First-principles data

Formula, Space group, System, Theory, Remark, Result
Janus PtSSe, -, -, PBE+D3(BJ), -, lattice constant a 3.677 Å; lattice constant c 4.709 Å
(001) Mo4GaSe8 surface, No. 216, film 15.2 angstroms in thickness, r²SCAN, -, magnetic moment 0.07 μB per atom
Ga2Al2NP3, C2, "Ge substituting for N, 1 in 4", GGA-PBE, -, substitution energy 2.60 eV
(100) ordered PbSe0.8Te0.2 surface, No. 12, film 6.3 angstroms in thickness, GGA-PBEsol, -, surface energy 0.51 J/m²
(100) Ru4Cu3Al3 surface, No. 12, film 7.3 angstroms in thickness, PET-OMat-S (machine-learned potential), "doubtful: the cells may differ in a second way, such as a distortion that only some of them made, so their differences needn't come from the stated change", surface energy 1.39 J/m²
BiSb3Se3Te3, Cm, "neutral Te interstitial, 30-atom cell, from the pure elements", PBE+D3(BJ), -, formation energy 1.94 eV
Ga4Te2SeS, -, "Ge substituting for Ga (next to 1 Ga, 1 S and 2 Te) in a sheet, 25% Ge", rSCAN, -, work function 3.97 eV
ordered PbZr0.5Ti0.5O3, No. 25, "neutral Pb monovacancy, 30-atom host supercell", GGA-PBEsol, -, mean outward shift of the defect site's first shell of neighbours 0.212 Å; largest shift of a host atom 0.784 Å
SnZnSi2O6, C2/c, "(001) surface, 7.7 Å film", PET-OMAD-S (machine-learned potential), -, surface energy 0.78 J/m²
rhombohedral Al4C3, R-3m, "neutral C interstitial, 28-atom cell", LDA, -, largest shift of a host atom 0.672 Å
(001) ScGe surface, No. 63, film 9.3 angstroms in thickness, GGA-PBE, -, density of states within about 0.2 eV of the Fermi level 0.493 states/eV per atom
(010) PtPdSi2 surface, No. 11, film 3.6 angstroms in thickness, PET-OMAD-S (machine-learned potential), -, surface energy 1.44 J/m²